DFT results

When the gas-phase dissociative ionization e⁻ + Ru(allyl)I(CO)2 → Ru(allyl)I(CO) + CO⁺ + 2 e⁻ is calculated with PBE0-D3(BJ)//ωB97X-D3(BJ) (remark: not checked against measurements), the thermochemical threshold at 0 K is 15.40 eV.

When the gas-phase dissociative ionization e⁻ + ZnEtPh → ZnEt⁺ + Ph + 2 e⁻ is calculated with ωB97M-V//ωB97X-D3(BJ) (remark: not checked against measurements), the thermochemical threshold at 0 K is 10.48 eV.

We ran PBE0-D3(BJ)//ωB97X-D3(BJ) on the electron-impact fragmentation of WCl5(C2H4) gas into the anion WCl5⁻ and the cation C2H4⁺ (remark: not checked against measurements) and found that its thermochemical threshold at 0 K is 7.27 eV.

When the electron-induced heterolytic cleavage SnOF2 → SnOF⁺ + F⁻ in the gas phase is calculated with PBE0-D3(BJ)//ωB97X-D3(BJ) (remark: not checked against measurements; a ground state's spin is unsure), the thermochemical threshold at 0 K is 10.45 eV.

When fragmentation of a free NbO molecule into Nb⁺ + O⁻ by inelastic electron scattering is calculated with B2GP-PLYP-D3(BJ)//ωB97X-D3(BJ) (remark: not checked against measurements; an atom's spin-orbit lowering may be too small), the thermochemical threshold at 0 K is 13.09 eV.

We ran B2GP-PLYP-D3(BJ)//ωB97X-D3(BJ) on the gas-phase dissociative ionization e⁻ + VCl3(NHMe) → VCl2(NHMe) + Cl⁺ + 2 e⁻ (remark: not checked against measurements; spin-contaminated) and found that its thermochemical threshold at 0 K is 15.88 eV.

When the gas-phase dissociative ionization e⁻ + MoO2Cl(NEtMe) → MoO2(NEtMe)⁺ + Cl + 2 e⁻ is calculated with PBE0-D3(BJ)//ωB97X-D3(BJ) (remark: not checked against measurements), the thermochemical threshold at 0 K is 12.22 eV.

When the gas-phase ion-pair formation e⁻ + SiHFBrI → SiFBrI⁺ + H⁻ + e⁻ is calculated with ωB97M-V//ωB97X-D3(BJ) (remark: not checked against measurements), the thermochemical threshold at 0 K is 10.72 eV.

We ran B2GP-PLYP-D3(BJ)//ωB97X-D3(BJ) on the gas-phase dissociative ionization e⁻ + SiMe(NH2)2 → SiMe(NH2) + NH2⁺ + 2 e⁻ (remark: not checked against measurements) and found that its thermochemical threshold at 0 K is 13.90 eV.

We ran r2SCAN-D4//ωB97X-D3(BJ) on dissociative ionization of gas-phase RuF6 by electron impact to give RuF5⁺ + F + 2e⁻ (remark: not checked against measurements) and found that its thermochemical threshold at 0 K is 14.11 eV.

We ran r2SCAN-D4//ωB97X-D3(BJ) on the gas-phase ion-pair formation e⁻ + Ru(MeCp)H → RuH⁺ + MeCp⁻ + e⁻ (remark: not checked against measurements; a ground state's spin is unsure) and found that its thermochemical threshold at 0 K is 10.47 eV.

When the gas-phase dissociative ionization e⁻ + SiH2(py) → SiH(py) + H⁺ + 2 e⁻ (py: pyridine) is calculated with B2GP-PLYP-D3(BJ)//ωB97X-D3(BJ) (remark: not checked against measurements), the thermochemical threshold at 0 K is 16.65 eV.

We ran ωB97M-V//ωB97X-D3(BJ) on the gas-phase dissociative electron attachment e⁻ + AlEtCl → AlCl⁻ + C2H5 (remark: not checked against measurements) and found that its thermochemical threshold at 0 K is 1.08 eV.

When the gas-phase dissociative ionization e⁻ + InMe(SMe) → InMe + SMe⁺ + 2 e⁻ is calculated with B2GP-PLYP-D3(BJ)//ωB97X-D3(BJ) (remark: not checked against measurements), the thermochemical threshold at 0 K is 10.68 eV.

When the gas-phase dissociative ionization e⁻ + GeCl3(OiPr) → GeCl2(OiPr)⁺ + Cl + 2 e⁻ is calculated with PBE0-D3(BJ)//ωB97X-D3(BJ) (remark: not checked against measurements), the thermochemical threshold at 0 K is 11.65 eV.

We ran B2GP-PLYP-D3(BJ)//ωB97X-D3(BJ) on the gas-phase dissociative ionization e⁻ + IrCp(PF3) → IrCp + PF3⁺ + 2 e⁻ (remark: not checked against measurements; a ground state's spin is unsure) and found that its thermochemical threshold at 0 K is 14.27 eV.

When the gas-phase dissociative ionization e⁻ + NEtMe → C2H5 + NMe⁺ (rearranged) + 2 e⁻ (parent molecule: ethylmethylaminyl radical) is calculated with r2SCAN-D4//ωB97X-D3(BJ) (remark: not checked against measurements), the thermochemical threshold at 0 K is 10.51 eV.

We ran r2SCAN-D4//ωB97X-D3(BJ) on the electron-induced loss of a singly charged hydrogen cation from gas-phase GeHF2Cl leaving neutral GeF2Cl and 2 free electrons (remark: not checked against measurements) and found that its thermochemical threshold at 0 K is 16.95 eV.

When the gas-phase ion-pair formation e⁻ + SiMe2Et → SiMeEt⁺ + CH3⁻ + e⁻ is calculated with CCSD(T)//ωB97X-D3(BJ) (remark: not checked against measurements), the thermochemical threshold at 0 K is 10.32 eV.

When the gas-phase ion-pair formation e⁻ + InMe(NHMe) → InMe⁻ + NHMe⁺ (rearranged) + e⁻ is calculated with ωB97M-V//ωB97X-D3(BJ) (remark: not checked against measurements), the thermochemical threshold at 0 K is 7.14 eV.

When the gas-phase dissociative electron attachment e⁻ + Hf(MeCp)Me → HfMe + MeCp⁻ is calculated with r2SCAN-D4//ωB97X-D3(BJ) (remark: not checked against measurements), the thermochemical threshold at 0 K is 2.78 eV.

When the gas-phase dissociative electron attachment e⁻ + ZrCpH3 → ZrCpH2 + H⁻ is calculated with B2GP-PLYP-D3(BJ)//ωB97X-D3(BJ) (remark: not checked against measurements), the thermochemical threshold at 0 K is 2.53 eV.

We ran ωB97M-V//ωB97X-D3(BJ) on the gas-phase ion-pair formation e⁻ + GeMe3(CH2tBu) → GeMe3⁻ + CH2tBu⁺ (rearranged) + e⁻ (remark: not checked against measurements) and found that its thermochemical threshold at 0 K is 8.47 eV.

We ran ωB97M-V//ωB97X-D3(BJ) on the gas-phase dissociative electron attachment e⁻ + InMe2(nPr) → InMe(nPr)⁻ + CH3 (remark: not checked against measurements) and found that its thermochemical threshold at 0 K is 1.50 eV.